Compound  Space group  System  Functional  Remark  Result
La8Cu2Ag  C2/m  -0.8% biaxial strain in the (010) plane  GGA-PBEsol  -  density of states within about 0.4 eV of the Fermi energy 1.098 states/eV per atom; strain-induced change in total energy 0.729 meV atom⁻¹; average in-plane normal stress (+ tensile, − compressive) -0.491 GPa
IrRh3Al12  Imm2  +3.6% shear strain between [100] and [001]  BEEF-vdW  -  density of states within about 0.4 eV of the Fermi energy 0.224 states/eV per atom; strain-induced change in total energy 1.885 meV atom⁻¹; shear stress τ 1.196 GPa
Se8 Sn3 V1  No. 164  biaxially strained by -2.25% in the (0001) plane, cell otherwise fixed  r2SCAN+D3(BJ)  -  density of states within about 0.4 eV of the Fermi energy 0.271 states/eV per atom; electron spin polarization in an energy window around E$_F$ 66.63 %; highest spin moment of any atom 1.561 μ_B
In1 Pb1 Sb1  No. 8  -  r²SCAN  -  density of states within about 0.4 eV of the Fermi energy 0.441 states/eV per atom
Mo1 S1 Se9 Ta4  No. 160  biaxial ε$_∥$ = -1.2%, (0001) plane  rVV10  -  density of states within about 0.4 eV of the Fermi energy 0.551 states/eV per atom; strain-induced change in total energy 4.049 meV atom⁻¹; average in-plane normal stress (+ tensile, − compressive) -2.438 GPa
Mn2 Pu1  No. 194  -  PBEsol+SOC  doubtful: the run may have ended in a false, metastable or unconverged electronic or spin state  density of states within about 0.4 eV of the Fermi energy 2.464 states/eV per atom; highest spin moment of any atom 0.377 μ_B; max. abs. orbital moment on a single atom 0.198 μ_B
P1 S2 Y3  No. 15  -  vdW-DF2  -  density of states within about 0.4 eV of the Fermi energy 0.382 states/eV per atom
Ba1 Hg5 Mg5 Sr1  No. 47  -  BEEF-vdW  -  density of states within about 0.4 eV of the Fermi energy 0.519 states/eV per atom
TiMnIrRu  P-43m  -  HSE06  -  density of states within about 0.4 eV of the Fermi energy 0.433 states/eV per atom; electron spin polarization in an energy window around E$_F$ 52.71 %; highest spin moment of any atom 4.189 μ_B
As3 Bi1 Ga6 Sb2  No. 12  -  GGA-PBEsol  -  density of states within about 0.4 eV of the Fermi energy 0.448 states/eV per atom
Bi1 Sb1 Sc2 Ti2  No. 65  -  GGA-PBEsol  -  density of states within about 0.4 eV of the Fermi energy 1.116 states/eV per atom; ω$_{max}$(Γ) of the simulation cell 264.7 cm^-1; energy relative to the I4mm ordering 1.935 meV atom⁻¹
O12 Sc6 Ta1  No. 148  -  GGA-PBEsol  -  density of states within about 0.4 eV of the Fermi energy 0.581 states/eV per atom
CoRh3Cu4Al8  Imm2  -0.75% biaxial strain in the (001) plane  r²SCAN  -  density of states within about 0.4 eV of the Fermi energy 0.116 states/eV per atom; strain-induced change in total energy 1.810 meV atom⁻¹; average in-plane normal stress (+ tensile, − compressive) -2.956 GPa
Cr1 Mo1 P2  No. 187  P$\bar{6}$m2 atomic arrangement with 19% mixed pairs  rev-vdW-DF2  -  density of states within about 0.4 eV of the Fermi energy 0.562 states/eV per atom
Mo2 Re2 S1 Se7  No. 8  -  rev-vdW-DF2  -  density of states within about 0.4 eV of the Fermi energy 0.193 states/eV per atom
Co7 Mo6  No. 166  +2.4% [0001] uniaxial strain  v2-sregTM  -  density of states within about 0.4 eV of the Fermi energy 1.278 states/eV per atom; electron spin polarization in an energy window around E$_F$ -11.47 %; highest spin moment of any atom 1.361 μ_B
Co5 Ni4 Ta2 W1  No. 25  -  GGA-PBEsol  -  density of states within about 0.4 eV of the Fermi energy 0.633 states/eV per atom
HfTa2TiO8  P2/m  -  AM05  -  density of states within about 0.4 eV of the Fermi energy 0.418 states/eV per atom; electron spin polarization in an energy window around E$_F$ 41.25 %; highest spin moment of any atom 0.820 μ_B
Hf3 Si4 Ta4 Ti1  No. 38  biaxial ε$_∥$ = +2%, (001) plane  r²SCAN  -  density of states within about 0.4 eV of the Fermi energy 0.511 states/eV per atom; strain-induced change in total energy 14.85 meV atom⁻¹; average in-plane normal stress (+ tensile, − compressive) 6.850 GPa
Ga1 Ru2 V1  No. 123  -  vdW-DF-cx  -  density of states within about 0.4 eV of the Fermi energy 0.516 states/eV per atom
B5 Ga1 N3 Sb3  No. 8  -  r²SCAN  -  density of states within about 0.4 eV of the Fermi energy 0.144 states/eV per atom
Fe5Ge7  I4mm  -  LDA  -  density of states within about 0.4 eV of the Fermi energy 0.774 states/eV per atom; electron spin polarization in an energy window around E$_F$ -38.45 %; highest spin moment of any atom 1.398 μ_B
Al1 Ga2 Hf1 Zn3  No. 12  C2/m atomic arrangement with 67% mixed pairs  HSE06  -  density of states within about 0.4 eV of the Fermi energy 0.220 states/eV per atom
Ca3 O3 S4 Ta2  No. 173  -  BEEF-vdW  -  density of states within about 0.4 eV of the Fermi energy 0.274 states/eV per atom